Simulation summary

Calculations on Ta$_{3}$W$_{3}$Cr$_{2}$ (Immm) with DFT-PBEsol yield a computed E$_{g}$ of 0.00 eV.